DFT results

## the aqueous equilibrium [Ru(OH)4(H2O)2] + NH3 ⇌ [Ru(NH3)(OH)4(H2O)] + H2O
ωB97M-V/SMD//B3LYP-D4 with 12 explicit outer waters results
remark: not checked against measurements, and ωB97M-V/SMD's mean absolute error on binding constants is 1.8 log units
log_10 K (25 °C): 6.7
standard molar Gibbs energy of reaction at 25 °C: -38.1 kJ mol⁻¹

## reaction of [Zr(OH)4(H2O)2] with C10H16N2O8 in water to give [Zr(C10H12N2O8)(H2O)2] and 4 H2O, ligand, in any protonation state: ethylenediaminetetraacetate
r2SCAN-D4/SMD//B3LYP-D4 with no outer waters results
remark: not checked against measurements, and ωB97M-V/SMD's mean absolute error on binding constants is 8.1 log units
log_10 K (25 °C): 31.9

## aqueous equilibrium [Sb(OH)4]⁻ + C2H2O4 ⇌ [Sb(C2O4)(OH)2]⁻ + 2 H2O, ligand, in any protonation state: oxalate
ωB97M-V/SMD//B3LYP-D4 with 12 explicit outer waters plus a DLPNO-CCSD(T) correction found without them results
remark: not checked against measurements, and ωB97M-V/SMD's mean absolute error on binding constants is 1.8 log units
log_10 K (25 °C): 16.5

## formation of [Si(C4H5O6)(OH)3] and H2O from [Si(OH)4] and C4H6O6 in aqueous solution, ligand, in any protonation state: L-tartrate
r2SCAN-D4/SMD//B3LYP-D4 with no outer waters results
remark: not checked against measurements, and ωB97M-V/SMD's mean absolute error on binding constants is 8.1 log units
log_10 K (25 °C): -2.2

## reaction [WO4]²⁻ + C3H4O4 ⇌ [WO2(C3H2O4)(OH)2]²⁻ in aqueous solution, ligand, in any protonation state: malonate
ωB97M-V/SMD//B3LYP-D4 with 12 explicit outer waters plus a DLPNO-CCSD(T) correction found without them results
remark: not checked against measurements, and ωB97M-V/SMD's mean absolute error on binding constants is 1.8 log units
log_10 K (25 °C): 5.7

## aqueous-phase reaction [Zr(OH)2(H2O)6]²⁺ + C2H2O4 → [Zr(C2O4)(H2O)6]²⁺ + 2 H2O, ligand, in any protonation state: oxalate
DLPNO-CCSD(T)/CBS//B3LYP-D4 plus ωB97M-V/SMD solvation with no outer waters results
remark: not checked against measurements, and ωB97M-V/SMD's mean absolute error on binding constants is 8.1 log units
log_10 K (25 °C): 12.9

## formation of [Ge(C6H4O2)(OH)2(H2O)] and H2O from [Ge(OH)4] and C6H6O2 in aqueous solution, ligand, in any protonation state: catecholate
PBE0-D3(BJ)/SMD//B3LYP-D4 with 12 explicit outer waters results
remark: not checked against measurements, and ωB97M-V/SMD's mean absolute error on binding constants is 1.8 log units
log_10 K (25 °C): 0.4

## aqueous-phase ligand substitution step [Ti(H3SiO4)(OH)(H2O)4]²⁺ + H4SiO4 ⇄ [Ti(H3SiO4)2(H2O)4]²⁺ + H2O, ligand, in any protonation state: silicate
ωB97M-V/C-PCM//B3LYP-D4 with no outer waters results
remark: not checked against measurements, and ωB97M-V/SMD's mean absolute error on binding constants is 8.1 log units
log_10 K (25 °C): 0.3

## aqueous-phase conversion of [TaF5(OH)]⁻ to [TaF6]⁻ by HF with release of H2O
ωB97M-V/SMD//B3LYP-D4 with 12 explicit outer waters results
remark: not checked against measurements, and ωB97M-V/SMD's mean absolute error on binding constants is 1.8 log units
log_10 K (25 °C): 1.2
standard molar Gibbs energy of reaction at 25 °C: -6.9 kJ mol⁻¹

## formation of [MoO2(H3SiO4)2(H2O)2] and H2O from [MoO2(H3SiO4)(OH)(H2O)2] and H4SiO4 in aqueous solution, ligand, in any protonation state: silicate
r2SCAN-D4/SMD//B3LYP-D4 with no outer waters results
remark: not checked against measurements, and ωB97M-V/SMD's mean absolute error on binding constants is 8.1 log units
log_10 K (25 °C): -0.6

## aqueous-phase conversion of [SiO(OH)3]⁻ to [Si(C2O4)(OH)3]⁻ by C2H2O4 with release of H2O, ligand, in any protonation state: oxalate
PBE0-D3(BJ)/SMD//B3LYP-D4 with 12 explicit outer waters results
remark: not checked against measurements, and ωB97M-V/SMD's mean absolute error on binding constants is 1.8 log units
log_10 K (25 °C): 2.6

## the aqueous equilibrium [TeO(OH)5]⁻ + H3PO4 ⇌ [Te(HPO4)(OH)5]⁻ + H2O, ligand, in any protonation state: phosphate
PBE0-D3(BJ)/SMD//B3LYP-D4 with no outer waters results
remark: not checked against measurements, and ωB97M-V/SMD's mean absolute error on binding constants is 8.1 log units
log_10 K (25 °C): 8.9

## aqueous equilibrium [Ti(OH)4(H2O)2] + HSO3⁻ + H⁺ ⇌ [Ti(SO3)(OH)2(H2O)2] + 2 H2O, ligand, in any protonation state: sulfite
ωB97M-V/SMD//B3LYP-D4 with 12 explicit outer waters results
remark: not checked against measurements, and ωB97M-V/SMD's mean absolute error on binding constants is 1.8 log units
log_10 K (25 °C): 8.6
standard molar Gibbs energy of reaction at 25 °C: -49.1 kJ mol⁻¹

## the aqueous equilibrium [B(OH)4]⁻ + H3PO4 ⇌ [B(HPO4)(OH)2]⁻ + 2 H2O, ligand, in any protonation state: phosphate
ωB97M-V/SMD//B3LYP-D4 with 12 explicit outer waters results
remark: not checked against measurements, and ωB97M-V/SMD's mean absolute error on binding constants is 1.8 log units
log_10 K (25 °C): 5.6
standard molar Gibbs energy of reaction at 25 °C: -31.7 kJ mol⁻¹

## aqueous equilibrium [SiO2(C2H3O2)(OH)]²⁻ + C2H4O2 + H2O ⇌ [Si(C2H3O2)2(OH)4]²⁻, ligand, in any protonation state: acetate
PBE0-D3(BJ)/SMD//B3LYP-D4 with no outer waters results
remark: not checked against measurements, and ωB97M-V/SMD's mean absolute error on binding constants is 8.1 log units
log_10 K (25 °C): 3.3

## the aqueous equilibrium [ReO3F(H2O)2] + HF ⇌ [ReO2F2(OH)(H2O)] + H2O
DLPNO-CCSD(T)/CBS//B3LYP-D4 plus ωB97M-V/SMD solvation with no outer waters results
remark: not checked against measurements, and ωB97M-V/SMD's mean absolute error on binding constants is 8.1 log units
log_10 K (25 °C): -5.1

## formation of [RuF(OH)3(H2O)2] and H2O from [Ru(OH)4(H2O)2] and HF in aqueous solution
PBE0-D3(BJ)/SMD//B3LYP-D4 with no outer waters results
remark: not checked against measurements, and ωB97M-V/SMD's mean absolute error on binding constants is 8.1 log units
log_10 K (25 °C): 7.4

## complexation of [Ge(OH)4] by Cl⁻ in water that consumes H⁺ and yields [GeCl(OH)3] plus H2O
PBE0-D3(BJ)/SMD//B3LYP-D4 with 12 explicit outer waters results
remark: not checked against measurements, and ωB97M-V/SMD's mean absolute error on binding constants is 1.8 log units
log_10 K (25 °C): -3.2

## the aqueous equilibrium [MoO4]²⁻ + C6H6O2 ⇌ [MoO3(C6H4O2)]²⁻ + H2O, ligand, in any protonation state: catecholate
LC-ωPBE-D3(BJ)/SMD//B3LYP-D4 with no outer waters results
remark: not checked against measurements, and ωB97M-V/SMD's mean absolute error on binding constants is 8.1 log units
log_10 K (25 °C): 1.8

## reaction of [Ta(C2H3O2)(OH)4(H2O)] with C2H4O2 in water to give [Ta(C2H3O2)2(OH)3] and 2 H2O, ligand, in any protonation state: acetate
ωB97M-V/SMD//B3LYP-D4 with 12 explicit outer waters results
remark: not checked against measurements, and ωB97M-V/SMD's mean absolute error on binding constants is 1.8 log units
log_10 K (25 °C): -0.4
standard molar Gibbs energy of reaction at 25 °C: 2.2 kJ mol⁻¹

## [SbF(OH)2(H2O)](aq) + HF ⇌ [SbF2(OH)(H2O)2](aq)
DLPNO-CCSD(T)/CBS//B3LYP-D4 plus ωB97M-V/SMD solvation with no outer waters results
remark: not checked against measurements, and ωB97M-V/SMD's mean absolute error on binding constants is 8.1 log units
log_10 K (25 °C): 2.7

## the aqueous equilibrium [WOF2(OH)(H2O)2] + HF ⇌ [WOF3(H2O)2] + H2O
LC-ωPBE-D3(BJ)/SMD//B3LYP-D4 with no outer waters results
remark: not checked against measurements, and ωB97M-V/SMD's mean absolute error on binding constants is 8.1 log units
log_10 K (25 °C): 7.0

## the aqueous equilibrium [Ti(H3SiO4)(OH)3(H2O)2] + H4SiO4 ⇌ [TiO(H3SiO4)2(H2O)2] + 2 H2O, ligand, in any protonation state: silicate
ωB97M-V/SMD//B3LYP-D4 with 12 explicit outer waters results
remark: not checked against measurements, and ωB97M-V/SMD's mean absolute error on binding constants is 1.8 log units
log_10 K (25 °C): 5.3
standard molar Gibbs energy of reaction at 25 °C: -30.2 kJ mol⁻¹

## [TiOF(OH)3]²⁻(aq) + HF(aq) ⇌ [TiOF2(OH)2]²⁻(aq) + H2O
LC-ωPBE-D3(BJ)/SMD//B3LYP-D4 with no outer waters results
remark: not checked against measurements, and ωB97M-V/SMD's mean absolute error on binding constants is 8.1 log units
log_10 K (25 °C): 12.7

## aqueous-phase conversion of [WOF4(OH)]⁻ to [WOF5]⁻ by HF with release of H2O
r2SCAN-D4/SMD//B3LYP-D4 with 12 explicit outer waters results
remark: not checked against measurements, and ωB97M-V/SMD's mean absolute error on binding constants is 1.8 log units
log_10 K (25 °C): -0.5

## SbCl(OH)5- + Cl- + H+ = SbCl2(OH)4- + H2O (aqueous)
r2SCAN-D4/SMD//B3LYP-D4 with no outer waters and a literature proton hydration energy results
remark: not checked against measurements, and ωB97M-V/SMD's mean absolute error on binding constants is 8.1 log units
log_10 K (25 °C): 7.1

## the aqueous equilibrium [TiO(OH)4]²⁻ + C2H5NO2 ⇌ [TiO(C2H4NO2)(OH)3(H2O)]²⁻, ligand, in any protonation state: glycinate
ωB97M-V/SMD//B3LYP-D4 with 12 explicit outer waters results
remark: not checked against measurements, and ωB97M-V/SMD's mean absolute error on binding constants is 1.8 log units
log_10 K (25 °C): 2.1
standard molar Gibbs energy of reaction at 25 °C: -12.1 kJ mol⁻¹

## the aqueous equilibrium [Sb(OH)3] + C6H8O7 ⇌ [Sb(C6H6O7)(OH)] + 2 H2O, ligand, in any protonation state: citrate
r2SCAN-D4/SMD//B3LYP-D4 with no outer waters results
remark: not checked against measurements, and ωB97M-V/SMD's mean absolute error on binding constants is 8.1 log units
log_10 K (25 °C): 3.9

## [HfCl(OH)5]²⁻ + H⁺ + Cl⁻ ⇌ [HfCl2(OH)4]²⁻ + H2O in water
LC-ωPBE-D3(BJ)/SMD//B3LYP-D4 with no outer waters and a literature proton hydration energy results
remark: not checked against measurements, and ωB97M-V/SMD's mean absolute error on binding constants is 8.1 log units
log_10 K (25 °C): 15.0

## the aqueous equilibrium [Sb(OH)3] + C2H2O4 ⇌ [Sb(C2O4)(OH)(H2O)] + H2O, ligand, in any protonation state: oxalate
ωB97M-V/SMD//B3LYP-D4 with 12 explicit outer waters plus a DLPNO-CCSD(T) correction found without them results
remark: not checked against measurements, and ωB97M-V/SMD's mean absolute error on binding constants is 1.8 log units
log_10 K (25 °C): 6.3

## [MoO(OH)3(H2O)](aq) + HF ⇌ [MoOF(OH)2(H2O)2](aq)
PBE0-D3(BJ)/SMD//B3LYP-D4 with 12 explicit outer waters results
remark: not checked against measurements, and ωB97M-V/SMD's mean absolute error on binding constants is 1.8 log units
log_10 K (25 °C): 3.2

## reaction of [Ti(OH)4(H2O)2] with NH3 in water to give [Ti(NH3)(OH)4] and 2 H2O
PBE0-D3(BJ)/SMD//B3LYP-D4 with no outer waters results
remark: not checked against measurements, and ωB97M-V/SMD's mean absolute error on binding constants is 8.1 log units
log_10 K (25 °C): 6.4